Computed values

compound	functional	remark	work function Φ of the detached electrode [eV]
Y3Be deposited on amorphous HfO2	DFT-r2SCAN	a learned potential made the glass	3.073